DFT results

When an O atom (bonded to 2 In and 2 Zn at 1.91 to 2.56 Å) in a-InGaZnO$_{4}$ cooled at a rate of 3 × 10¹² K/s (quenched structure 2, no defects) is calculated with r2SCAN (remark: such values missed their lab check; a learned potential made the glass; the sign means little, as η is near 1), the quadrupole coupling C_Q of ¹⁷O is 3.48 MHz and the field-gradient asymmetry η is 0.94.